HfZr₂ZnP (Cmc2₁) by DFT (PBEsol) -> volume 19.0 Å³ per atom
FrAgF₅ (100) surface (C2/m), 4.4 Å thick by HSE06 hybrid DFT -> calculated band gap 0.00 eV
RhCo₄Al₅ (P4/mmm), rhodium-site iridium (Ir_Rh), sublattice concentration 1/4 by DFT (PBEsol) -> substitution energy 0.29 eV
CuZrI₆ (C2), neutral vacancy on the zirconium sublattice (V_Zr), 32-atom cell, chemical potentials of the pure elements by HSE06+D3(BJ) (remark: doubtful: it includes the strain energy of another functional's geometry) -> formation energy 7.58 eV
La₂PdAgGe₂ (112̄0) surface (P6̄m2), 8.8 Å thick by DFT (PBEsol) -> work function 3.91 eV
CaScTaIr2, (100) film, about 9 Å thick, with Rh for the outermost Ir by HSE06 hybrid DFT -> calculated band gap 0.00 eV
Ga₂SbS₄ (I4/m) by MACE-MPA-0 (machine-learned potential) -> elastic constant C44 9.14 GPa, Poisson's ratio (Hill average) 0.127, longitudinal speed of sound in a polycrystal 3.082 km/s, transverse speed of sound in a polycrystal 2.015 km/s, elastic Debye temperature 223.3 K
Zr₅Ge₄ (P6₃/mcm), neutral vacancy on the germanium sublattice (V_Ge) (8-fold site), Zr-rich limit, 36-atom supercell by r2SCAN meta-GGA -> formation energy -0.91 eV